Simulation summary

[optB88-vdW//rev-vdW-DF2] reaction Mo((CH3)3CNH)((CH3)3CN)(NH2)* → Mo((CH3)3CNH)((CH3)3CN)(NH)* + H* on Mo/N-terminated β-Mo2N(001) (remark: the same calculation in rev-vdW-DF2 missed its lab check; the program warned about an electronic state): barrier height from the adsorbed reactant to the transition state = 1.18 eV
[r2SCAN+rVV10] bare molybdenum(110), reaction C6H6N* + H2O → aniline + OH* at a full inhibitor layer of aniline (bound by aniline → C6H6N* + ½ H2; 2.6 per nm²), A = 1.54 nm² per cell (remark: this method missed its lab check on layers' densities and losses): activation energy from the adsorbed state = 1.20 eV, transition-state energy relative to the separated reactants = 0.91 eV, reaction energy with the products still adsorbed, referenced to the separated reactants = 0.42 eV, ΔE, separated reactants → separated products = 2.07 eV, net reaction energy with reactants and products at infinite separation and the surface annealed = 1.45 eV, reaction energy for desorption of the gaseous product = 1.65 eV
[transition-state theory on HSE06-D3(BJ)//r2SCAN+rVV10] hydroxylated bixbyite In2O3(111) surface with a bridging OH density of 3.4 nm⁻², reaction O-H* + O-InMe2* → (O)2InMe* + CH4 (later ligand exchange; following O-H* + InMe3 → O-InMe2* + CH4; the grafted In is bonded to one O and one OH of the surface), A = 1.78 nm² per surface cell (remark: r2SCAN+rVV10 missed its lab check on barriers; a lower path may exist): log10 of the rate coefficient for crossing the barrier, in s⁻¹, at 100 °C = -6.3, log10 of the rate coefficient for crossing the barrier, in s⁻¹, at 200 °C = -2.2, log10 of the rate coefficient for crossing the barrier, in s⁻¹, at 300 °C = 0.5, log10 of the rate coefficient for crossing the barrier, in s⁻¹, at 400 °C = 2.4
[PBE0-D3(BJ)/SMD//B3LYP-D4 with no outer waters] aqueous conversion of [Cu(NH3)3(H2O)2]²⁺ (square pyramidal, doublet) to [Cu(NH3)3(H2O)3]²⁺ (octahedral, doublet), H₂O(l) used to balance the equation (remark: not checked against measurements): ΔG° at 25 °C = 4.3 kJ/mol
[HSE06-D3(BJ) on r2SCAN+rVV10 geometries] a parallel bilayer of GaSe-type AlTe on InSe in AbbA CaaC stacking, sites lettered from the bottom, anions in capitals, strained to a common lattice (remark: not checked against measurements): potential step ΔV (upper minus lower vacuum) = 97.6 mV
[ωB97M-V/SMD//B3LYP-D4] intermediate 2 of the SiF3-OSi(OH)3 + HF2⁻ reaction in water (Si–O scission, cluster model of SiO2), 3 further explicit waters, etchant at 1 mol/L, associative path; at this point: adduct: Wiberg index of the scissile Si–O bond to the leaving group = 0.55, IAO charge on the central Si atom = 1.98 e, leaving-oxygen IAO charge = -1.04 e
[r2SCAN meta-GGA] low quartz (SiO2), oxygen–hydrogen complex (O_i–H_i), charge state +1: Bader partial charge q on one oxygen atom lying 4.0 Å from the defect center = -1.60 e
[HSE06 hybrid DFT] Al2O3/cation-terminated In0.5Ga0.5As(001), Al atom (bonded to 6 O at 1.84 to 2.25 Å; 3.1 Å into the amorphous Al2O3 from the interface) in a stack (remark: one small model of the interface; the alloy is an ordered stand-in): IAO partial charge on Al in the ground state = 1.27 e